Calculated properties

ωB97X-D3(BJ) gives gaseous O2CH (name: the neutral radical of the formato ligand) a minimum bond length d_min(C–O) of 1.193 angstrom, a maximum C–O bond length of 1.280 angstrom and a r(C-H) of 1.143 angstrom. ωB97X-D3(BJ) predicts that gaseous HCOOH (name: formic acid) has a minimum bond length d_min(C–O) of 1.197 angstrom, a maximum C–O bond length of 1.342 angstrom, a R_O–H of 0.970 angstrom and a R_C–H of 1.098 angstrom.